Compound; Symmetry; System; Functional; Result
CsRb3Gd4S8; R-3m; on the lattice of CsRb3Gd4Se8; HSE06 hybrid DFT; "GH 18.96 GPa; VRH-averaged elastic modulus E 45.41 GPa; elastic tensor component C11 62.81 GPa; elastic tensor component C12 13.04 GPa; elastic tensor component C13 6.31 GPa; elastic tensor component C33 50.67 GPa"
Ni2CuTi5; Imm2; -; EAM (force field); "GH 31.41 GPa; VRH-averaged elastic modulus E 85.65 GPa; Poisson's ratio νH in the Hill approximation 0.363; aggregate compressional wave velocity VP 5.071 km s⁻¹; transverse acoustic velocity vT in polycrystalline form 2.350 km s⁻¹; Debye temperature from elastic constants 317.2 K"
NbGeSi₂O₈; Pm; -; MACE-MPA-0 (machine-learned potential); "GH 139.4 GPa; VRH-averaged elastic modulus E 348.2 GPa; Poisson's ratio νH in the Hill approximation 0.249; aggregate compressional wave velocity VP 9.079 km s⁻¹; transverse acoustic velocity vT in polycrystalline form 5.247 km s⁻¹; Debye temperature from elastic constants 817.1 K"
In₅Ga₂P₅As₂; Imm2; -; SevenNet-0+D3(BJ) (machine-learned potential); "GH 24.49 GPa; VRH-averaged elastic modulus E 65.23 GPa; Poisson's ratio νH in the Hill approximation 0.332; theoretical Vickers hardness (Hv, empirical model) 3.698 GPa; aggregate compressional wave velocity VP 4.451 km s⁻¹; transverse acoustic velocity vT in polycrystalline form 2.234 km s⁻¹"